{"compound": "monoclinic Sr6Sn2O", "space_group": "#14", "system": "neutral v_O defect, 36-atom cell, chemical potentials of the pure elements", "method": "DFT (PBEsol)", "remark": "doubtful", "formation energy [eV]": 6.1}
{"compound": "TaWMo4P6", "space_group": "P1", "system": "neutral Mo vacancy (site 4 of 4), 36-atom cell, from the pure elements", "method": "DFT (PBEsol)", "formation energy [eV]": 2.2}
{"compound": "Zr3NbSi4C8", "space_group": "Pm", "system": "neutral Si vacancy (site 4 of 4), 32-atom cell, from the pure elements", "method": "r2SCAN+SOC", "formation energy [eV]": 3.9}
{"compound": "tetragonal CeCr2CSi2", "space_group": "#123", "system": "neutral v_Cr defect, 24-atom cell, chemical potentials of the pure elements", "method": "r2SCAN meta-GGA", "formation energy [eV]": 2.2}
{"compound": "trigonal dititanium carbide", "space_group": "#164", "system": "neutral C_i defect, 27-atom simulation cell, Ti-rich chemical potentials", "method": "DFT-LDA", "remark": "doubtful: it includes the strain energy of another functional's geometry", "formation energy [eV]": -0.1}
{"compound": "tetragonal chromium monosilicide", "space_group": "#129", "system": "neutral v_Si defect, 32-atom simulation cell, Cr-rich chemical potentials", "method": "HSE06 hybrid DFT", "remark": "doubtful: it includes the strain energy of another functional's geometry", "formation energy [eV]": 3.2}
{"compound": "LaCuZnGa2", "space_group": "I-4m2", "system": "neutral Ga vacancy, 25-atom cell, from the pure elements", "method": "r2SCAN+SOC", "remark": "doubtful: it includes the strain energy of another functional's geometry", "formation energy [eV]": 2.1}
{"compound": "CaIr2Ge2", "space_group": "I4/mmm", "system": "neutral Ar interstitial, 25-atom cell, from the pure elements", "method": "r2SCAN meta-GGA", "formation energy [eV]": 7.1}
{"compound": "InSe2", "system": "neutral Se-on-In antisite in a sheet, 24-atom cell, In-rich", "method": "MS0", "remark": "doubtful: it includes the strain energy of another functional's geometry", "formation energy [eV]": 3.1}
{"compound": "TiNi6Zn", "space_group": "P4/mmm", "system": "neutral Zn vacancy, 32-atom cell, from the pure elements", "method": "r2SCAN+rVV10", "remark": "doubtful: it includes the strain energy of another functional's geometry", "formation energy [eV]": 2.5}
{"compound": "hexagonal Zr2Fe3Ge", "space_group": "#194", "system": "neutral Zr_Fe defect, 36-atom cell, chemical potentials of the pure elements", "method": "r2SCAN+rVV10", "remark": "doubtful: it includes the strain energy of another functional's geometry", "formation energy [eV]": 1.5}
{"compound": "tetragonal ordered Mg0.125Zn0.875O", "space_group": "#121", "system": "neutral Li_i defect, 32-atom cell, chemical potentials of the pure elements", "method": "r2SCAN+D3(BJ)-ATM", "formation energy [eV]": -0.1}
{"compound": "orthorhombic Cd2Hg3S3Se2", "space_group": "#44", "system": "neutral Li_i defect, 30-atom cell, chemical potentials of the pure elements", "method": "rev-vdW-DF2", "remark": "doubtful: it includes the strain energy of another functional's geometry", "formation energy [eV]": -0.7}
{"compound": "Ba2GaTe4", "space_group": "P21/m", "system": "neutral H interstitial, 28-atom cell, from the pure elements", "method": "r2SCAN+D3(BJ)-ATM", "remark": "doubtful: it includes the strain energy of another functional's geometry", "formation energy [eV]": 1.1}
{"compound": "trigonal YAlSi2", "space_group": "#164", "system": "neutral v_Y defect, 32-atom cell, chemical potentials of the pure elements", "method": "r2SCAN meta-GGA", "remark": "doubtful", "formation energy [eV]": 3.2}
{"compound": "orthorhombic WMoSe2Te2", "space_group": "#25", "system": "neutral Se_Te defect (next to 3 W), 24-atom cell, chemical potentials of the pure elements", "method": "SevenNet-0 (machine-learned potential)", "remark": "doubtful: it includes the strain energy of another functional's geometry", "formation energy [eV]": -0.8}